TiCuAl2 (space group P-6m2)
functional: WC
remark: doubtful: it includes the strain energy of another functional's geometry
formation energy: -0.25 eV per atom

ordered Nb<sub>0.5</sub>Ta<sub>0.5</sub>Al (space group I4/mmm)
functional: PBE
formation energy: -0.26 eV per atom

Zr2HfCN2 (space group P-3m1)
functional: r2SCAN
formation energy: -1.68 eV per atom

rocksalt CdSe
functional: PBEsol
formation energy: -0.46 eV per atom
experiment: CdSe (P63mc): formation enthalpy -136.4 kJ/mol

YZr<sub>3</sub>B<sub>8</sub> (space group P6/mmm)
functional: PBE
formation energy: -0.90 eV per atom

ordered Mg<sub>0.5</sub>Zn<sub>0.5</sub>Se (space group P3m1)
functional: LDA
formation energy: -0.93 eV per atom

TiMo3Al2C2 (space group P3m1)
functional: r2SCAN
formation energy: -0.40 eV per atom

BV<sub>2</sub> (space group P-3m1)
functional: PET-OMAD-S (machine-learned potential)
formation energy: -0.21 eV per atom

LaAuGa (space group P63/mmc)
functional: vdW-DF-C09
formation energy: -0.76 eV per atom

NiAgRh<sub>2</sub> (space group I4/mmm)
functional: PBEsol
formation energy: 0.29 eV per atom

TaRhW<sub>2</sub> (space group P4/mmm)
functional: LDA
formation energy: 0.03 eV per atom

Ni<sub>3</sub>O (space group P6<sub>3</sub>22)
functional: LDA
remark: doubtful: it includes the strain energy of another functional's geometry
formation energy: -0.21 eV per atom